First-principles data

Within PBEsol, tetragonal In1 Ru3 Ti4 in P4/mmm is found to have a compression modulus of 195 GPa.
Within PBEsol, cubic Fe1 Hf1 In1 Ir1 in F-43m (under biaxial strain of -1.2% in the (110) plane) is found to have a wavenumber of the lowest-lying optical phonon at the Brillouin zone centre (negative if imaginary) of 160.2 cm-1.
Within rVV10, 1T-titanium disulphide in P-3m1 (under +2.4% shear between [1-100] and [11-20]) is found to have a wavenumber of the lowest-lying optical phonon at the Brillouin zone centre (negative if imaginary) of 104.5 cm-1.
Within BEEF-vdW, monoclinic Mg2 O6 Sc1 W1 in C2/m is found to have a formation energy from the elements of -2.62 eV atom⁻¹.
hexagonal C2 Ga1 Ta3 in P63/mmc was studied in r2SCAN, where its atomic volume equals 13.1 Å3/atom.
Within optB86b-vdW, FeCo2Ga in Fm-3m (+2.4% biaxial strain in the (001) plane, other dimensions held) is found to have a D(E) averaged from about 0.2 eV below to about 0.2 eV above E_F of 0.303 states/eV per atom, a mean Fermi velocity ⟨v_F⟩ of 5.672 10⁵ m/s, a DOS spin polarization near E_F of 49.29 %, a maximum site-projected spin moment of 2.761 Bohr magnetons, a strain energy of 16.91 meV atom⁻¹ and an avg. in-plane stress (+ = tension) of 9.356 GPa.
Within TASK, rhombohedral P1 S3 Sn1 in R-3 ([11-20] axis strained by -3%, remaining dimensions unchanged) is found to have a calculated energy band gap of 2.10 eV.
LaNiPdAs2 in F222 was studied in HSE06, where its calculated energy band gap equals 0.00 eV.
Within r2SCAN, tetragonal Ge2 Hf1 O8 Zr1 in I-4m2 (remark: without LO-TO splitting) is found to have a top zone-centre optical mode of 915 cm-1.
Within r2SCAN, orthorhombic Cu4 In1 La1 in Cmmm is found to have a λ_e-ph of 0.408 and an electron mean free path λ (300 K) of 6.116 nm.
Within optB88-vdW, cubic As1 Au1 Mg2 in Fm-3m is found to have a formation energy from the elements of -0.49 eV atom⁻¹.
Within SCAN, monoclinic Mo1 S4 Ti1 in Pm is found to have a D(E) averaged from about 0.4 eV below to about 0.4 eV above E_F of 0.544 states/eV per atom.
Within HSE06, trigonal Cd1 Se3 Te1 Zn3 in P3m1 (in the unit cell of MgZn3Se3Te) is found to have a calculated E_g (direct) of 1.478 eV.
Within PBEsol, monoclinic In1 O6 Rb3 Tl2 in C2/m is found to have a Voigt–Reuss–Hill shear modulus of 36.21 GPa, an E_VRH of 95.08 GPa, a Poisson's ratio (Hill) of 0.313, a polycrystalline longitudinal sound velocity of 4.214 km s⁻¹ and a shear sound speed (polycrystalline) of 2.199 km s⁻¹.
TaVNi6 in Cmmm was studied in PET-OMAD-S (machine-learned potential), where its atomic volume equals 11.4 Å3/atom.
Within PBEsol, monoclinic Pt1 Si4 Ti1 Zr2 in Pm is found to have an atomic volume of 15.8 Å3/atom.